Calculated properties

With hybrid DFT (HSE06), we obtain for Bi substituting for Sn in Au5Sn (R32) (1 in 4) a DOS within ~0.4 eV of E$_F$ of 0.242 states/eV per atom. With hybrid DFT (HSE06), we obtain for In-site Al (next to 4 Ag and 8 Ti) in orthorhombic Ti$_4$AgIn$_3$ (No. 69) (1 in 12) a DOS within ~0.4 eV of E$_F$ of 0.709 states/eV per atom. With DFT (r2SCAN), we obtain for K-site Rb (site 1 of 2) in triclinic K$_2$GeSe$_3$ (No. 2) (1 in 12) a cell parameter a of 6.924 Å, a b-axis length of 7.489 Å, a cell length c of 8.639 Å, a ⟨d$_{NN}$⟩ (dopant site, 6-fold coordination) of 3.467 Å and a per-atom volume change ΔV/V$_0$ of 0.775 %. With HISS, we obtain for tetragonal MnCo$_4$Al$_5$ (110) (No. 123) (4.0 Å film) a net magnetic moment μ of 1.06 μB/atom. With DFT (PBEsol), we obtain for a neutral vacancy on the N sublattice (site 5 of 7) in rhombohedral In$_4$Ga$_3$N$_7$ (No. 160) (42-atom cell) (remark: doubtful) a total magnetic moment per cell of 0.229 Bohr magnetons and a largest local spin magnetic moment μ$_{spin}$ of 0.023 Bohr magnetons. Experiment gives undoped SrTaNO2 (I4/mcm) an optical gap of 2.1 eV (powder, diffuse reflectance onset). Calculations on Ba substituting for Sr in SrTaNO2 (I4cm) (1 in 8) with DFT (PBEsol) yield a computed widest band gap in the vicinity of the Fermi level of 1.211 eV and a computed energy separation between the highest filled and lowest empty states of 1.211 eV. Calculations on monoclinic Ta$_2$SnO$_6$ (No. 12) with HISS+SOC yield a computed band gap of 3.76 eV. Calculations on Si-site Bi (site 4 of 6) in orthorhombic Si$_8$CGe$_7$ (No. 25) (1 in 16) with DFT (PBEsol) yield a substitutional energy of 1.40 eV. With TM, we obtain for Co-site Fe (site 4 of 8) in trigonal Rh$_5$Co$_8$Ni$_3$ (No. 156) (12.5% Fe) a DOS within ~0.4 eV of E$_F$ of 1.140 states/eV per atom, a spin polarization near the Fermi level of -31.49 %, a total magnetic moment per cell of 18.84 Bohr magnetons and a largest local spin magnetic moment μ$_{spin}$ of 2.763 Bohr magnetons. Calculations on Bi-site Mo in anti-ThCr2Si2-type La$_2$BiO$_2$ (1 in 5) with DFT (r2SCAN) yield a DOS within ~0.4 eV of E$_F$ of 0.096 states/eV per atom, a spin polarization near the Fermi level of 25.05 %, a total magnetic moment per cell of 4 Bohr magnetons and a largest local spin magnetic moment μ$_{spin}$ of 3.833 Bohr magnetons. With MVS, we obtain for the (100) surface of Nb2S (P4/nmm) (8.3 Å film) a work function φ of 4.16 eV. With hybrid DFT (HSE06), we obtain for neutral vanadium on the Pt site (next to 3 Pd, 8 Pt and 1 V) in monoclinic VPt$_4$Pd$_2$ (No. 12) (28-atom cell, from the pure elements) (remark: doubtful: it includes the strain energy of another functional's geometry) an E$_f$ of -1.20 eV. With AM05, we obtain for a neutral H interstitial in orthorhombic ordered In$_{0.25}$Ga$_{0.75}$P$_{0.75}$As$_{0.25}$ (No. 38) (32-atom cell, from the pure elements) (remark: doubtful: it includes the strain energy of another functional's geometry) an E$_f$ of 1.67 eV. Calculations on O-site P in trigonal silver fulminate (AgNCO) (1 in 6) with DFT (r2SCAN) yield a cell parameter a of 15.66 Å, a cell length c of 5.662 Å, a mean shortest interatomic distance from the doping site of 1.649 Å and a per-atom volume change ΔV/V$_0$ of 2.352 %. Calculations on monoclinic ordered SnS$_{0.5}$SeTe$_{0.5}$ (No. 12) with hybrid DFT (HSE06) yield a computed widest band gap in the vicinity of the Fermi level of 0.380 eV and a computed energy separation between the highest filled and lowest empty states of 0.380 eV. With EV93, we obtain for hexagonal BaMn$_3$As$_3$ (0001) (No. 176) (10.2 Å film) (remark: doubtful) a work function φ of 3.51 eV. With PBEsol+DMFT, we obtain for neutral B on the N site in tetragonal Y$_2$CoNiB$_2$N$_2$ (No. 115) (32-atom cell) a largest screened d-shell local moment in the paramagnetic phase of 0.102 Bohr magnetons and a maximum instantaneous local moment of a d shell of 1.420 Bohr magnetons. Calculations on tetragonal IrPt (No. 129) with hybrid DFT (HSE06) yield a DOS within ~0.4 eV of E$_F$ of 0.827 states/eV per atom. Calculations on monoclinic Fe$_2$P$_2$O$_7$ (010) (No. 14) (14.7 Å film) with DFT (r2SCAN) yield a net magnetic moment μ of 0.73 μB/atom. With DFT (r2SCAN), we obtain for Sc-site Ru in wolframite-type ScNbO$_4$ (1 in 4) a total magnetic moment per cell of 1 Bohr magnetons and a largest local spin magnetic moment μ$_{spin}$ of 0.707 Bohr magnetons. With DFT (LDA), we obtain for orthorhombic NbRu$_2$NiAl$_2$ (010) (No. 38) (4.2 Å film) (remark: doubtful: it includes the strain energy of another functional's geometry) a surface formation energy of 2.36 J/m^2. With DFT (PBEsol), we obtain for the (100) surface of orthorhombic BeSiN2 (Pna21) (5.0 Å film) an electron affinity of 2.83 eV. With PET-OMat-S (machine-learned potential), we obtain for triclinic Ir$_4$SeO$_7$ (No. 1) (middle pair) a defect–defect interaction energy (negative if attractive) of -0.645 eV. With MS0, we obtain for hexagonal TiZn$_3$ (0001) (No. 194) (6.4 Å film) (remark: doubtful: it includes the strain energy of another functional's geometry) a surface formation energy of 1.57 J/m^2. Calculations on a neutral Cu vacancy (site 2 of 3) in PtCu3 (C2/m) (32-atom cell, Cu-rich) with DFT (r2SCAN) yield an E$_f$ of 1.27 eV. With hybrid DFT (HSE06), we obtain for a neutral vacancy on the N sublattice in trigonal HfMoN (No. 156) (27-atom cell, from the pure elements) (remark: doubtful: it includes the strain energy of another functional's geometry) an E$_f$ of 2.56 eV. Calculations on Al substituting for Sn (site 2 of 2) in HgZnSn2Sb4 (I-4) (1 in 8) with hybrid DFT (HSE06) yield a computed energy separation between the highest filled and lowest empty states of 0.000 eV. With DFT (PBEsol), we obtain for the (001) surface of Mo5Al3 (I4/mcm) (4.4 Å film) a DOS within ~0.2 eV of E$_F$ of 0.986 states/eV per atom. With DFT (r2SCAN), we obtain for hexagonal Au$_5$Ag (No. 189) a DOS within ~0.2 eV of E$_F$ of 0.277 states/eV per atom. Calculations on tetragonal TiGeO$_4$ (100) (No. 119) (7.4 Å film) with hybrid DFT (HSE06) yield an ionization energy of 8.40 eV. Calculations on tetragonal Co$_2$AgAl$_3$ (110) (No. 123) (4.0 Å film) with SevenNet-l3i5 (machine-learned potential) yield a surface formation energy of 1.48 J/m^2. With DFT (PBEsol), we obtain for BaCu2P2 (I4/mmm) a volume of 18.4 Å³/atom.